| compound | space group | case | theory | wavenumber of the lowest-lying optical phonon at the Brillouin zone centre (negative if imaginary) [cm⁻¹] |
|---|---|---|---|---|
| zinc sulfate | F-43m, cubic | at p = 4.5 GPa | DFT (PBEsol) | -164.7 |
| La2LuAlO6 | P4/mmm, tetragonal | - | MACE-MPA-0 (machine-learned potential) | -204.4 |